## sodium arsenide (Na3As) (P63/mmc, No. 194), on the lattice of Na3Sb
GGA-PBEsol results
remark: without LO-TO splitting
top zone-centre optical mode: 169 cm^-1

## HfSnS3Se (P3m1, No. 156), +1.2% uniaxial strain along [1-100]
HSE06 hybrid DFT results
theoretical energy band gap: 1.2 eV